## MnP-type molybdenum monoarsenide, -1% isotropic strain within the (001) plane
DFT-r2SCAN results
calculated Eg: 0.00 eV

## Nb2CaKO6 [#65], applied [010]–[001] shear of +4.5%
DFT-r2SCAN results
calculated Eg: 0.00 eV

## V4N [Pm-3m]
LDA (VWN) results
calculated Eg: 0.00 eV

## PtLi4O4 [#87]
BEEF-vdW results
remark: doubtful: it relaxed to a cell whose proportions differ from the given one's by over 8%
calculated Eg: 0.00 eV

## cubic perovskite barium plutonate
OFR2 results
remark: doubtful
calculated Eg: 0.00 eV

## RhK2CsO2 [#139], +1% isotropic strain within the (001) plane
DFT-HSE06 results
calculated Eg: 2.69 eV

## SbSe2 [#5]
HSE06+D3 results
calculated Eg: 1.27 eV

## YN2 [#225]
DFT (LDA) results
calculated Eg: 0.00 eV